Simulation summary

We ran DFT-PBEsol on AuNa2Sn (space group F-43m) and found that its volume is 21.0 Å³ per atom.
We ran DFT-PBEsol on MgTe (space group Fm-3m) and found that its density is 4.902 g/cm³, its mean distance to the nearest neighbour is 2.952 Å, its lattice constant a is 5.904 Å and its mean distance from the Te site to its 6 nearest neighbours is 2.952 Å. When MgTe (wurtzite, P63mc) is measured, the density is 3.85 g/cm³.
We ran HSE06@PBE on ordered W0.5Mo0.5Te2 (space group P-6m2) ((0001) biaxial strain, ε = +0.8%) and found that its theoretical smallest direct gap is 1.371 eV.
When AuO6Ti2Y (space group Pmn2_1) is calculated with PW91, the volume is 12.2 Å³ per atom.
When hcp Fe (space group P6_3/mmc) is calculated with PW91, the density of states within about 0.2 eV of the Fermi level is 1.191 states/eV per atom and the mean Fermi velocity is 3.787 10⁵ m/s.
We ran PET-OMat-S (machine-learned potential) on TiV2 (space group Fd-3m) (uniaxial strain ε = +1.5% along [111]) and found that its energy relative to the unstrained cell is 0.025 meV/atom and its uniaxial stress, positive in tension is -0.053 GPa.
When AlGaPSb (space group Pmm2) is calculated with DFT (LDA), the transverse speed of sound in a polycrystal is 2.986 km/s and the elastic Debye temperature is 344.0 K.
We ran optB88-vdW on BeO2Zn (space group Pmn2_1) ((001) biaxial strain, ε = -1%) and found that its theoretical smallest direct gap is 2.455 eV.
We ran DFT (LDA) on rhombohedral GeTe ((11-20) biaxial strain, ε∥ = +1.6%, ε⊥ = 0) and found that its theoretical smallest direct gap is 0.643 eV.
When ordered Ta0.5Nb0.5C (space group P4/mmm) is calculated with PET-MAD-S 1.6 (machine-learned potential), the formation energy is -0.72 eV per atom.
When CdO2Sn (space group P4mm) is calculated with PBE+D3(BJ) (remark: doubtful), the lattice constant a is 3.968 Å.
We ran r2SCAN+D3(BJ) on O4SiTi (space group Cmmm) (remark: without LO-TO splitting) and found that its highest zone-center phonon is 884 cm⁻¹.
When CaHf2O6Sr (space group Fm-3m) is calculated with AM05, the electron effective mass is 0.47 electron masses.
When CMoN3TaTi2 (space group P3m1) is calculated with SevenNet-l3i5 (machine-learned potential), the shear modulus (Hill average) is 91.37 GPa, the Young's modulus (Hill average) is 244.0 GPa, the elastic constant C11 is 381.4 GPa, the elastic constant C12 is 182.9 GPa, the elastic constant C13 is 132.3 GPa and the elastic constant C33 is 581.4 GPa.
When AlAs2Ga2P (space group I-4m2) ((001) biaxial strain, ε = +2%) is calculated with DFT-PBE, the theoretical band gap is 0.81 eV.
We ran DFT-r2SCAN on N2TaTi (space group Imm2) and found that its volume is 10.3 Å³ per atom.